DFT results

Compound	Symmetry	Functional	Result
Fe3Cu	Cmmm	DFT-PBEsol	net spin moment 1.68 μB/atom
ordered HgS0.5Te0.5	R3m, #160	Stillinger-Weber (force field)	compression modulus 51 GPa
TlBiI4	Cmmm, #65	GW (G0W0 from PBE)	calculated band gap Eg 1.64 eV
BaTiGa4	P6/mmm	PET-OMat-S (machine-learned potential)	average volume per atom 22.2 Å³ per atom